Computed values

Calculations on NbPtS2Se2 in P-3m1 with HSE06+D3(BJ) yield an electronic density of states near the Fermi level (within about 0.2 eV) of 0.340 states/eV per atom, a polycrystalline shear modulus in the Voigt-Reuss-Hill approximation of 33.37 GPa, a VRH Young's modulus of 83.36 GPa, a stiffness matrix element C11 of 155.0 GPa, a stiffness matrix element C12 of 52.42 GPa and a stiffness matrix element C13 of 26.90 GPa.
Calculations on PdCuSc2 in Fm-3m with PET-OMAD-S (machine-learned potential) yield a mean atomic volume of 17 Å3/atom.